Computed values

- AlN, Zr-O pair (Zr_Al–O_N), charge +1, spin 1/2, about Cs symmetry, nucleus: N with 4 Al at 1.90 to 2.00 Å and 1 Zr at 2.69 Å, 2.69 Å from the atom with the most spin: PBEsol on HSE06 geometries isotropic ¹⁴N hyperfine coupling a 3.64 MHz, axial ¹⁴N hyperfine coupling b (A∥ = a + 2b) 0.90 MHz, quadrupole coupling eQVzz/h of ¹⁴N 0.77 MHz, net spin on the atom (in its Voronoi cell) 0.029 electrons